DFT results

formula	symmetry	method	result
cubic GaAc2LuO6	Fm-3m	r2SCAN meta-GGA	electronic permittivity 4.52; lowest optical vibration at Γ -204 cm⁻¹; highest vibration at Γ, with the longitudinal shift 779 cm⁻¹
orthorhombic Nb8S	Amm2	r2SCAN meta-GGA	density 8.14 g/cm³; energy above competing phases 30 meV/atom; cohesive energy 6.28 eV/atom; states at Fermi level 1.05 per eV per atom
tetragonal Tc5Si3	I4/mcm	r2SCAN meta-GGA	volume 13 Å³/atom
CaCdSi2O6	C2/c	r2SCAN meta-GGA	magnetic moment 0.0 μB/atom
Ti2Nb4HgIn	Pmmm	r2SCAN meta-GGA	density 8.90 g/cm³; energy above competing phases 71 meV/atom; states at Fermi level 1.22 per eV per atom
tetragonal ThLaP2	P4/mmm	DFT (PBEsol)	volume 25 Å³/atom
cubic Tl3RbIBr3	Pm-3m	r2SCAN+rVV10	density 5.73 g/cm³; cohesive energy 2.84 eV/atom
Pd3HgTl2	P6/mmm	r2SCAN meta-GGA	magnetic moment 0.0 μB/atom